At the PBE level, the (110) face of CsCl-type MgLi (thickness t = 19.4 Å) (remark: doubtful: it includes the strain energy of another functional's geometry) shows a surface energy of 0.7 J/m2.